DFT results

r²SCAN run on BaY2F8 [C2/m] finished: density = 5.03 g/cm³, energy above competing phases = -7 meV/atom, cohesive energy = 5.98 eV/atom [measured: density 4.97 g/cm³ (monoclinic, single crystal)]
r2SCAN+rVV10 run on SnS2 [Fd-3m] finished: energy of formation = -0.52 eV per atom [measured: SnS2 (P-3m1): formation enthalpy -167 kJ/mol, or -0.577 eV/atom (298 K)]
Boltzmann equation in r2SCAN run on ZnSmPO [R-3m] finished: share of the lattice thermal conductivity that is tunnelling between modes at 300 K by the Boltzmann equation in r2SCAN = 1.59 %, ratio of the best direction's lattice thermal conductivity to the worst's at 300 K by the Boltzmann equation in r2SCAN = 1.85, lattice thermal conductivity in r2SCAN at 300 K in the worst direction = 5.82 W/(m K), mean width of the phonons, as a share of their frequency, at 300 K by the Boltzmann equation in r2SCAN = 1.78 %, mean lattice thermal conductivity at 300 K by the Boltzmann equation in r2SCAN = 9.12 W/(m K)
r2SCAN+rVV10 run on (11-20) Sn3Hf5 surface [P6_3/mcm] finished: surface energy = 1.89 J/m²
r²SCAN run on CuZr2GeSi3 [Cmcm] finished: width of the hyperbolic range of photon energy = 0.00 eV, chroma C* = 2, lightness L* = 78, redness a* = -1, yellowness b* = 1, least plasma energy over polarisations = 2.17 eV
r²SCAN run on BiKO2 [C2/c] finished: energy of formation = -1.50 eV per atom
r²SCAN run on (20-21) 2H-AlAgO2 surface (remark: may be polar) finished: surface energy = 1.27 J/m²
r2SCAN+U run on Al2VO5 [Cmcm] finished: density = 3.82 g/cm³, energy above competing phases = 41 meV/atom
linear response in r2SCAN run on Ru3ZrC [Pm-3m] finished: electron-phonon coupling λ = 0.19
r²SCAN run on Pb2TlBa [P4/mmm] finished: energy of formation = -0.41 eV per atom
r2SCAN+rVV10 run on Sc2PbTe4 [C2/m] finished: lattice thermal conductivity in its best direction at 300 K by the Boltzmann equation in r2SCAN = 1.68 W/(m K)
r2SCAN, for the best-conducting or the mean polarisation run on In4Ag2Sc [I4/mmm] finished: energy of the lowest plasmon for the best-conducting or the mean polarisation = 11.22 eV